Simulation summary

When the monoclinic SnCdNa<sub>2</sub>Se<sub>4</sub> (010) surface (C2/m) (4.0 Å film) is calculated with revPBE, the calculated band gap E<sub>g</sub> is 2.17 eV.
We ran PBEsol on neutral Ga<sub>Se</sub> in a sheet of gallium(II) selenide (36-atom cell) and found that its separation of the outermost nuclei along the surface normal is 4.894 Å, its avg. 1NN radial relaxation around the defect (+ outward, − inward) is 0.135 Å and its largest host-atom relaxation distance is 0.166 Å.
When C<sub>N</sub> (site 2 of 3) in trigonal TiHf<sub>5</sub>N<sub>6</sub> (P-3m1) (16.7% C) is calculated with r2SCAN, the DOS within ~0.4 eV of E<sub>F</sub> is 0.290 states/eV per atom.
When the orthorhombic TiHfCSi (010) surface (Pmc2<sub>1</sub>) (9.6 Å film) is calculated with LDA (remark: doubtful: it includes the strain energy of another functional's geometry), the surface energy γ is 2.36 J m-2.